{"formula": "gas-phase reaction YCl2(SMe) → YCl2 + SMe", "xc": "r2SCAN-D4//PBE0-D3(BJ)", "remark": "not checked against measurements", "reaction enthalpy for bond cleavage at 298 K [kJ mol⁻¹]": 355.9}
{"formula": "beta-Si₃N₄", "case": "N_Si defect, total magnetization (μB): 1 for q = -2, 0 for q = -3", "xc": "DD-r2SCAN", "remark": "from an extrapolated curve; such barriers missed their lab check, and real ones can be far lower", "classical hole capture barrier at charge -3 from the configuration coordinate diagram [eV]": 1.76}
{"formula": "electron-induced dipolar dissociation of gaseous C₄H₂ into CHCC⁺ and CH⁻", "case": "parent molecule: butadiyne", "xc": "CCSD(T)//ωB97X-D3(BJ)", "remark": "not checked against measurements", "thermodynamic energy threshold E_thr at 0 K [eV]": 16.58}
{"formula": "AlN(10-10) + 13.0 F/nm² (adsorbed on the bare surface)", "case": "removal of one surface atom as AlF3(g), 0.93 nm² surface cell", "xc": "RPBE//r2SCAN+rVV10", "remark": "not checked against measurements; a rebuilt layer, which a real surface needn't reach; an upper bound; not fully relaxed", "energy required for removal at the least strongly held site found, any ligands being taken from the surface [eV]": 1.84}
{"formula": "amorphous InGaZnO4 with 6.9 OH per nm²", "case": "O atom (in ClMoO2; bonded to Mo; accepting an H bond from O; one of 2 alike) of the adsorbed product of the step O-H* + MoO2Cl2 → O-MoO2Cl* + HCl, coverage 0.86 per nm²", "xc": "r2SCAN on r2SCAN+rVV10 geometries", "remark": "one small patch, and a learned potential made the glass; the surface is metastable, as it has a lower form; the product may have lower forms", "O Bader charge (ground state) [e]": -0.87, "initial-state ΔBE(O 1s) range across like atoms (max − min) [eV]": 0.31}
{"formula": "reaction AlH2(Me-amd)* → AlH(Me-amd)* + H* on Al/Sc-terminated Al3Sc(111)", "case": "Me-amd: N,N'-dimethylacetamidinate", "xc": "RPBE//rev-vdW-DF2", "remark": "this method puts whole depositions too far uphill", "reaction energy with each species adsorbed separately [eV]": -1.62}
{"formula": "Sr₂Pd", "sg": "Pnma, orthorhombic", "case": "structure optimized with r2SCAN, axes chosen so that c > a > b", "xc": "hybrid DFT (HSE06)", "average Fermi velocity [×10⁵ m/s]": 4.69}
{"formula": "reaction in which peracetic acid oxidizes the Si–Ge bond of the SiGe model cluster SiH(GeH₃)(OH)–GeH₃ in water", "case": "with 3 extra water molecules treated explicitly, 1 mol L⁻¹ etchant, oxidation via a multistep mechanism", "xc": "PBE0-D3(BJ)/SMD//B3LYP-D4", "remark": "this method missed its lab check; in ωB97M-V/SMD it lies below a neighboring minimum, so is no barrier from that side", "ΔG(separated reactants → TS1) for Si-O formation with 2 H transfers at 25 °C [kJ mol⁻¹]": 66.8, "free energy at 25 °C of the second activated complex (2 hydrogen transfers) relative to the sum of the individual reactant free energies [kJ mol⁻¹]": 60.6}
{"formula": "fcc rhodium (111) junction containing 12.4 carbon atoms per square nanometre at the interface", "case": "bottom-up stacking order, aligned close-packed rows, the two electrodes twinned with respect to each other", "xc": "PBEsol + Landauer transport", "remark": "the same calculation in r2SCAN missed its lab check on sharp joins of pure metals; an idealized interface; a lower structure may exist", "area-specific resistance [fΩ m²]": 0.612, "average probability of electron reflection [%]": 57.0, "Landauer conductance per unit area [×10¹⁵ S/m²]": 0.9311}
{"formula": "gaseous InMe2(PMe3)", "case": "name: dimethyl(trimethylphosphine)indium", "xc": "ωB97M-V//ωB97X-D3(BJ)", "remark": "not checked against measurements", "IE_ad [eV]": 4.77}
{"formula": "adsorbate-free Cu(111)", "case": "F atom (bonded to Al, and to Cu of the surface; one of 2 alike) of intact adsorbed AlF3, adsorption density 1.14 nm⁻²", "xc": "RPBE ΔSCF on r2SCAN+rVV10 geometries", "remark": "not checked against measurements", "F 1s binding energy shift relative to F bonded to Al in gas-phase AlF₃ (work function of the adsorbate-free surface added) [eV]": -4.17}
{"formula": "zinc-blende InP", "case": "Pᵢ defect, charge -1, atom: P with 1 P at 2.18 Å and 2 In at 2.46 to 2.50 Å, part of the defect", "xc": "DFT (r2SCAN)", "net Bader charge on P in the ground state [e]": -0.61, "change in P Bader charge relative to the perfect crystal [e]": 0.21}